| Compound | Symmetry | Case | Theory | Remark | Result |
|---|---|---|---|---|---|
| Ag2CdSnS4 | Pm | neutral Ag vacancy (site 1 of 2), 32-atom cell, from the pure elements | PET-MAD-S 1.6 (machine-learned potential) | - | E$_f$ 0.87 eV |
| CoIn8 | P-62m | - | GGA-PBEsol | - | lowest optical-branch frequency at the BZ center (negative for an imaginary mode) 51.71 cm-1 |
| Mn1 S2 | Pm | neutral Cu interstitial, manganese-rich, 24 atoms/cell | HSE06 hybrid DFT | doubtful: it includes the strain energy of another functional's geometry | E$_f$ -0.31 eV |
| Sc2 Se3 | R$\bar{3}$m | two-dimensional crystal, 1L | sX-LDA | - | IP 7.10 eV |
| O3 Pb1 Ti1 | C2/c | Sb dopant on a Pb site (site 2 of 2), substituted fraction x = 1/8 | GGA-PBEsol | - | energy of substitution 1.43 eV |
| Nb3V3Mo6Si4 | P1 | - | r2SCAN meta-GGA | - | formation energy from the elements -0.46 eV per atom |
| WP2 | Cmc21 | (100) surface, 9.5 Å film | r²SCAN+SOC | - | density of electronic states g(E) within roughly 0.2 eV on either side of the Fermi level 0.574 states/eV per atom |
| Ba1 O8 Ti1 V2(110) surface | C2/m | film 4.7 angstroms in thickness | MACE-MPA-0 (machine-learned potential) | - | surface energy per unit area 0.39 J m-2 |
| TaSn2 | P3112 | - | optB88-vdW | - | density of electronic states g(E) within roughly 0.4 eV on either side of the Fermi level 0.432 states/eV per atom |
| ScZrN2 | P4/mmm | W substituting for Sc, 10% W | MS0 | - | density of electronic states g(E) within roughly 0.4 eV on either side of the Fermi level 0.240 states/eV per atom |
| K2HOBr | P21/m | (100) surface, 6.3 Å film | SG4 | - | surface energy per unit area 0.16 J m-2 |
| C2 Ti3 V1 | P6$_3$/mmc | neutral vanadium on the Ti site (6-fold site), 48-atom supercell | HISS | doubtful: the cells may differ in a second way, such as a distortion that only some of them made, so their differences needn't come from the stated change | density of electronic states g(E) within roughly 0.4 eV on either side of the Fermi level 0.378 states/eV per atom |
| Cs1 Mo1 O3(001) surface | P2$_1$/m | film 14.2 angstroms in thickness | HSE06 hybrid DFT | - | net magnetization 0.20 μB/atom |
| N1 Ni6 Pd2 | - | film, in (111) orientation,, thickness ≈ 8 Å, indices referred to the ordered cell | GGA-PBEsol | - | density of electronic states g(E) within roughly 0.2 eV on either side of the Fermi level 1.431 states/eV per atom |
| CuGe2As3 | Cc | - | GGA-PBEsol | - | Voigt–Reuss–Hill shear modulus 35.26 GPa; VRH Young's modulus 90.89 GPa; ν (Hill average) 0.289; longitudinal wave velocity of the polycrystalline aggregate 4.649 km s⁻¹; transverse wave speed c$_T$ in a polycrystalline solid 2.532 km s⁻¹; Θ$_D$ (elastic) 300.9 K |
| Rh2In3 | P-3m1 | - | PBEsol+DMFT | - | largest long-lived d-shell local moment in the paramagnetic state 0.062 μB; instantaneous d-shell moment (maximum over sites) 1.133 μB; quasiparticle mass renormalization 1.083 |
| C1 Hf6 N6 V1 | I4/mmm | - | GGA-PBEsol | - | compression modulus 279 GPa |
| Ti4N2PSb | P-6m2 | - | HSE06 hybrid DFT | - | density of electronic states g(E) within roughly 0.4 eV on either side of the Fermi level 0.406 states/eV per atom |
| W5Si3 | C2/c | Re substituting for W (6-fold site), 1 in 20 | HSE06 hybrid DFT | - | density of electronic states g(E) within roughly 0.4 eV on either side of the Fermi level 0.489 states/eV per atom |
| H6PNO4 | I-42d | Ge substituting for P, 1 in 4 | HSE06 hybrid DFT | doubtful: it includes the strain energy of another functional's geometry | energy of substitution 5.05 eV |
| V3Al | Cmmm | neutral V vacancy (next to 14 V), 36-atom cell | HISS | - | density of electronic states g(E) within roughly 0.4 eV on either side of the Fermi level 0.658 states/eV per atom |
| Co2 Hf3 Si4(110) surface | C2/m | film 7.1 angstroms in thickness | GGA-PBEsol | - | surface energy per unit area 2.23 J m-2 |
| Ge1 S5 Sc6 | C2/m | - | r²SCAN+SOC | - | formation energy from the elements -1.97 eV per atom |
| Ag2 B1 Ga1 S4(100) surface | I$\bar{4}$ | film 11.0 angstroms in thickness | HSE06 hybrid DFT | - | electron affinity (EA) 4.19 eV |
| S5 Ta1 Te3 W3 | Pm | neutral vacant Te site (site 1 of 3), 24-atom supercell, elemental reference states | PET-OMat-S (machine-learned potential) | doubtful: it includes the strain energy of another functional's geometry | E$_f$ 2.21 eV |
| Fe16CoPt11Ni4 | Cm | - | GGA-PBEsol | - | density of electronic states g(E) within roughly 0.4 eV on either side of the Fermi level 0.848 states/eV per atom; spin polarisation of the electronic states near the Fermi level -25.06 %; highest spin magnetic moment among all atomic sites 2.838 μB |
| Cu1 P2 Pd7(100) surface | I4/mmm | film 3.9 angstroms in thickness | PET-MAD-S 1.6 (machine-learned potential) | - | surface energy per unit area 1.37 J m-2 |
| fcc Ir | Fm-3m | Co substituting for Ir, 12.5% Co | GGA-PBEsol | doubtful | density of electronic states g(E) within roughly 0.4 eV on either side of the Fermi level 1.149 states/eV per atom; net spin magnetisation per cell 1.317 μB; highest spin magnetic moment among all atomic sites 0.965 μB |
| In3AlP3Sb | Pm | neutral Al-on-In antisite (next to 4 P), 32-atom cell | r²SCAN+D4 | - | computed widest DOS gap near the Fermi level E$_F$ 0.284 eV; computed energy of the lowest unoccupied state relative to the highest occupied state 0.284 eV |
| Ga1 In2 P2 Sb1 | I$\bar{4}$m2 | - | r2SCAN meta-GGA | - | a 4.209 Å; unit cell dimension c 18.02 Å |
| Ba1 Mo3 Te3 | P6$_3$/m | - | PET-OMat-S (machine-learned potential) | - | cell volume per atom 27.0 Å^3/atom |
| In2SSeTe | Cm | sheet, 1 layer | rev-vdW-DF2 | doubtful: it includes the strain energy of another functional's geometry | formation energy from the elements -0.38 eV per atom |